DFT results

formula, space group, system, method, result
Sn2Ge3, Imm2, -, PBEsol, "density of states N(E) averaged over approximately E_F ± 0.4 eV 0.116 states/eV per atom; VRH shear modulus G 30.40 GPa; Hill-averaged Young's modulus 76.80 GPa; frequency of the highest optical mode at Γ in the computed cell 247.3 cm-1; Hill-averaged Poisson ratio 0.263; theoretical Vickers hardness (H_v, empirical model) 4.591 GPa"
Ca3CoO6, C2/m, -, HSE06, density of states N(E) averaged over approximately E_F ± 0.2 eV 0.052 states/eV per atom; spin polarisation in the vicinity of the Fermi level -100 %; max. atomic spin moment m_s 1.751 Bohr magnetons
corundum V2O3, -, "+2% biaxial strain in the (11-20) plane, other dimensions held", r2SCAN, total magnetic moment per atom 0.80 μB per atom
ordered Mg0.75Zn0.25ZrRh, I4mm, -, PBEsol, density of states N(E) averaged over approximately E_F ± 0.4 eV 0.605 states/eV per atom; VRH shear modulus G 56.74 GPa; Hill-averaged Young's modulus 144.2 GPa; frequency of the highest optical mode at Γ in the computed cell 317.0 cm-1; MgZrRh–ZnZrRh mixing energy (P4/nmm endmembers as reference) 1.335 meV atom⁻¹; Hill-averaged Poisson ratio 0.271